DFT results

formula & symmetry & system & theory & remark & specific surface energy [J/m^2] & experiment \\
\hline
Ni2Cu3 & C2/m & (100) surface, 7.2 Å film & DFT (LDA) & doubtful: it includes the strain energy of another functional's geometry & 2.58 & - \\
Co$_{2}$PdNi$_{2}$(110) surface & I4mm & 5.3 Å thick layer & vdW-DF-cx & doubtful: it includes the strain energy of another functional's geometry & 2.71 & - \\
PtNi$_{6}$(100) surface & C2/m & 5.0 Å thick layer & DFT-PBE & doubtful: it includes the strain energy of another functional's geometry & 2.80 & - \\
PtAu & P-6m2 & (11-20) surface, 12.5 Å film & EAM (force field) & - & 0.80 & - \\
bcc Fe & Im-3m & (001) surface, 21.2 Å film & r2SCAN+rVV10 & doubtful: it includes the strain energy of another functional's geometry & 2.61 & Fe (Im-3m): mean surface energy = 2.17 J/m² \\
MnP-type ZrTe(010) surface & - & 3.7 Å thick layer & PET-OMat-S (machine-learned potential) & - & 0.67 & - \\
AlN(110) surface & F$\bar{4}$3m & 9.3 Å thick layer & PET-OMat-S (machine-learned potential) & - & 2.28 & - \\
CsCl-type CoSi(110) surface & - & 9.7 Å thick layer & vdW-DF & doubtful: it includes the strain energy of another functional's geometry & 0.55 & - \\
α-cristobalite SiO$_{2}$(001) surface & P4$_{1}$2$_{1}$2 & 6.9 Å thick layer & SevenNet-l3i5 (machine-learned potential) & - & 1.90 & SiO2 (phase not stated): mean surface energy = 0.287 J/m² \\
AgCuAl$_{2}$O$_{4}$(11$\bar{2}$0) surface & P$\bar{6}$m2 & 7.3 Å thick layer & vdW-DF-cx & - & 1.80 & - \\
LiCu$_{2}$Cd(10$\bar{1}$0) surface & P6$_{3}$/mmc & 11.0 Å thick layer & DFT-PBEsol & - & 1.35 & - \\
AuPdZn$_{2}$(110) surface & Fm$\bar{3}$m & 4.4 Å thick layer & DFT-PBE & - & 0.90 & - \\
cuprite Cu$_{2}$O(111) surface & - & 9.8 Å thick layer & RPBE & doubtful: it includes the strain energy of another functional's geometry & 0.45 & - \\
Rb$_{2}$ClBr(110) surface & P4/mmm & 5.8 Å thick layer & DFT-r2SCAN & doubtful: it includes the strain energy of another functional's geometry & 0.19 & - \\
RhCo & P-6m2 & (11-20) surface, 9.2 Å film & DFT-PBEsol & - & 2.73 & - \\
In6Al & C2/m & (100) surface, 5.8 Å film & PW91 & doubtful: it includes the strain energy of another functional's geometry & 0.33 & - \\
Ga$_{2}$AlN$_{3}$(11$\bar{2}$0) surface & P3m1 & 4.8 Å thick layer & WC & doubtful: it includes the strain energy of another functional's geometry & 2.24 & - \\
ZrSi2-type HfGe$_{2}$(001) surface & - & 9.4 Å thick layer & r2SCAN+rVV10 & doubtful: it includes the strain energy of another functional's geometry & 1.43 & - \\
SnSi$_{3}$CGe$_{3}$(010) surface & Cm & 5.8 Å thick layer & PET-MAD-S 1.6 (machine-learned potential) & - & 1.18 & - \\
LiC$_{6}$(10$\bar{1}$0) surface & P6/mmm & 11.2 Å thick layer & MACE-MPA-0 (machine-learned potential) & - & 3.66 & - \\
CuO(101) surface & P4$_{2}$/mmc & 10.1 Å thick layer & DFT-PBEsol & - & 0.77 & - \\
KMnP(100) surface & P4/nmm & 3.8 Å thick layer & DFT-PBE & not the ground state & 0.64 & - \\
Au(110) surface & - & 17.3 Å thick layer & PBEsol+D3(BJ) & doubtful: it includes the strain energy of another functional's geometry & 2.02 & Au (fcc, Fm-3m): mean surface energy = 1.4 J/m² (solid surface tension) \\
FeCoNi(11$\bar{2}$0) surface & P3m1 & 5.0 Å thick layer & PET-OMat-S (machine-learned potential) & - & 2.36 & - \\
B$_{2}$NP(11$\bar{2}$0) surface & P3m1 & 7.2 Å thick layer & optB88-vdW & doubtful: it includes the strain energy of another functional's geometry & 0.23 & - \\
rutile TiO$_{2}$(001) surface & P4$_{2}$/mnm & 7.4 Å thick layer & PBE+U & doubtful: it includes the strain energy of another functional's geometry & 1.81 & TiO2 (rutile, P42/mnm): mean surface energy = 2.2 J/m² (calorimetry) \\
TaSiC$_{2}$(11$\bar{2}$0) surface & P6$_{3}$mc & 6.4 Å thick layer & MACE-MPA-0 (machine-learned potential) & - & 1.68 & - \\
MnFe$_{3}$(11$\bar{2}$0) surface & R$\bar{3}$m & 7.2 Å thick layer & MEAM (force field) & - & 2.11 & - \\
TiMo4 & Fmmm & (010) surface, 9.0 Å film & EAM (force field) & - & 2.00 & - \\
PdCoOSe(11$\bar{2}$0) surface & R3m & 6.3 Å thick layer & DFT-PBE & - & 0.51 & - \\
CdHgZnS3 & Cm & (010) surface, 8.1 Å film & DFT-PBE & - & 0.27 & - \\
Co$_{2}$Ge(010) surface & Pnma & 7.6 Å thick layer & PET-OMat-S (machine-learned potential) & - & 1.82 & - \\